Computed values

1. orthorhombic HfPtSi [Imm2, No. 44]: MACE-MPA-0 (machine-learned potential) frequency of the lowest Γ-point optical mode (negative values denote imaginary frequencies) 75.51 cm^-1
2. tetragonal YMn2Ga2C [P4/mmm, No. 123], under uniaxial strain of -1% in the [100] direction: DFT-HSE06 volume per atom 15.3 Å³ per atom
3. NaBiSeTe [R3m]: DFT-HSE06 electron effective mass 0.17 m_e
4. tetragonal CoNi2 [I4/mmm, No. 139], biaxial ε_∥ = -1%, (001) plane: EAM (force field) (remark: without LO-TO splitting) ω_max(Γ) 264 cm^-1